With transition-state theory on rev-vdW-DF2//r2SCAN+rVV10 (no better than guessing on published processes), we obtain for the initial uptake of tetrakis(tert-butoxo)hafnium after the inhibitor pyridine (100 Pa; a layer with a one-molecule gap in each cell wherever it stays) on bare Cu(111) against amorphous Si3N4 having 4.3 NH2 and 4.3 NH sites per nm² (precursor at 10 Pa) (remark: this method missed its lab check on sticking probabilities; first steps on ideal surfaces, not a film's selectivity; one patch of a glass that a learned potential made; the slab has a lower form; this approach missed its lab check on selectivity; uptake on Cu(111) is rough) a log10 uptake rate on Cu(111) minus log10 uptake rate on Si3N4 at 150 °C of -2.0.